Simulation summary

chalcopyrite ZnSiAs2 (I-42d), (110) surface, slab: large
functional: the study of adsorption in HSE06+D4 (starting from r2SCAN's structures)
ΔE<sub>ads</sub>(CO) at the HSE06-D4 level: -0.49 eV

CsCuHfSe<sub>3</sub> (cesium copper hafnium selenide) (Cmcm), (010) face, slab: large
functional: the study of adsorption in HSE06+D4 (starting from r2SCAN+rVV10's structures)
ΔE<sub>ads</sub>(CO) at the HSE06-D4 level: -0.24 eV

CuS<sub>2</sub>SbSeSr(110) surface (Pmn2<sub>1</sub>), slab: large
functional: the study of adsorption in HSE06+D4 (starting from r2SCAN+rVV10's structures)
ΔE<sub>ads</sub>(CO) at the HSE06-D4 level: -0.76 eV

ZnNiBr4 (Cmcm), (110) surface, slab: large
functional: the study of adsorption in HSE06+D4 (starting from r2SCAN+rVV10's structures)
ΔE<sub>ads</sub>(CO) at the HSE06-D4 level: -0.10 eV

Bi<sub>2</sub>Cl<sub>2</sub>CuO<sub>4</sub>Y(001) surface (I-4m2), slab: large
functional: the study of adsorption in HSE06+D4 (starting from r2SCAN's structures)
ΔE<sub>ads</sub>(CO) at the HSE06-D4 level: -0.90 eV

AgBi<sub>2</sub>O<sub>6</sub>P(10-1) surface (P2<sub>1</sub>), slab: large
functional: the study of adsorption in HSE06+D4 (starting from r2SCAN+rVV10's structures)
ΔE<sub>ads</sub>(CO) at the HSE06-D4 level: -0.84 eV

AgFeS<sub>2</sub> (silver iron sulfide) (I-42d), (100) face
functional: the study of adsorption in HSE06+D4 (starting from r2SCAN's structures)
ΔE<sub>ads</sub>(CO) at the HSE06-D4 level: -0.23 eV

Ca<sub>3</sub>HfP<sub>2</sub>Se<sub>2</sub>(021) surface (Cmmm)
functional: the study of adsorption in HSE06+D4 (starting from r2SCAN+rVV10's structures)
ΔE<sub>ads</sub>(CO) at the HSE06-D4 level: -0.72 eV

B<sub>2</sub>Fe<sub>3</sub>O<sub>6</sub>(011) surface (Pnnm), slab: large
functional: the study of adsorption in HSE06+D4 (starting from r2SCAN's structures)
ΔE<sub>ads</sub>(CO) at the HSE06-D4 level: -0.50 eV

CuZn<sub>2</sub>AlS<sub>4</sub> (copper zinc aluminum sulfide) (I-42m), (110) face, slab: large
functional: the study of adsorption in HSE06+D4 (starting from r2SCAN's structures)
ΔE<sub>ads</sub>(CO) at the HSE06-D4 level: -0.85 eV

MgTiN<sub>2</sub> (magnesium titanium nitride) (R-3m), (10-14) face, slab: large
functional: the study of adsorption in HSE06+D4 (starting from r2SCAN+rVV10's structures)
ΔE<sub>ads</sub>(CO) at the HSE06-D4 level: -0.46 eV

ottemannite Sn2S3 (Pnma), (001) surface
functional: the study of adsorption in HSE06+D4 (starting from r2SCAN+rVV10's structures)
ΔE<sub>ads</sub>(CO) at the HSE06-D4 level: -0.16 eV

Cu<sub>2</sub>ReCl<sub>6</sub> (copper rhenium chloride) (P-3), (0001) face, slab: large
functional: the study of adsorption in HSE06+D4 (starting from r2SCAN's structures)
ΔE<sub>ads</sub>(CO) at the HSE06-D4 level: -0.56 eV

Ag<sub>5</sub>Al<sub>3</sub>F<sub>14</sub> (silver aluminum fluoride) (P4/mnc), (001) face, slab: large
functional: the study of adsorption in HSE06+D4 (starting from r2SCAN+D4's structures)
ΔE<sub>ads</sub>(CO) at the HSE06-D4 level: -0.83 eV

(101̄0) Li₂ThI₆ surface (P321), slab: large
functional: the study of adsorption in HSE06+D4 (starting from r2SCAN+rVV10's structures)
ΔE<sub>ads</sub>(CO) at the HSE06-D4 level: -0.74 eV

half-Heusler HfPtSn(110) surface, slab: large
functional: the study of adsorption in HSE06+D4 (starting from r2SCAN+rVV10's structures)
ΔE<sub>ads</sub>(CO) at the HSE06-D4 level: -1.78 eV

MnP-type IrSi(011) surface
functional: the study of adsorption in HSE06+D4 (starting from r2SCAN's structures)
ΔE<sub>ads</sub>(CO) at the HSE06-D4 level: -1.64 eV
ΔΔE_ads(H − CO) with the D4-corrected HSE06 hybrid functional: 0.97 eV

Na<sub>2</sub>PaI<sub>6</sub> (sodium protactinium iodide) (Pnnm), (110) face, slab: large
functional: the study of adsorption in HSE06+D4 (starting from r2SCAN+rVV10's structures)
ΔE<sub>ads</sub>(CO) at the HSE06-D4 level: -0.26 eV

(100) CdCoS₂ surface (Pna2₁), slab: large
functional: the study of adsorption in HSE06+D4 (starting from r2SCAN+rVV10's structures)
ΔE<sub>ads</sub>(CO) at the HSE06-D4 level: -0.86 eV

Ruddlesden-Popper Sr2TiO4 (I4/mmm), (001) surface
functional: the study of adsorption in HSE06+D4 (starting from r2SCAN's structures)
ΔE<sub>ads</sub>(CO) at the HSE06-D4 level: -0.52 eV

Mg<sub>4</sub>HfTi<sub>3</sub>N<sub>8</sub> (magnesium hafnium titanium nitride) (R-3m), (01-12) face, slab: large
functional: the study of adsorption in HSE06+D4 (starting from r2SCAN+rVV10's structures)
remark: on one of two sides that nearly tie
ΔE<sub>ads</sub>(CO) at the HSE06-D4 level: -0.83 eV

Al<sub>2</sub>As<sub>4</sub>BeSi(100) surface (I-4), slab: large
functional: the study of adsorption in HSE06+D4 (starting from r2SCAN's structures)
ΔE<sub>ads</sub>(CO) at the HSE06-D4 level: -1.15 eV

delafossite AgAlO<sub>2</sub>(01-12) surface (R-3m), slab: large
functional: the study of adsorption in HSE06+D4 (starting from r2SCAN+rVV10's structures)
ΔE<sub>ads</sub>(CO) at the HSE06-D4 level: -0.40 eV

Ba<sub>3</sub>HfTi<sub>2</sub>O<sub>9</sub> (barium hafnium titanium oxide) (P-3m1), (01-12) face, slab: large
functional: the study of adsorption in HSE06+D4 (starting from r2SCAN's structures)
ΔE<sub>ads</sub>(CO) at the HSE06-D4 level: -0.44 eV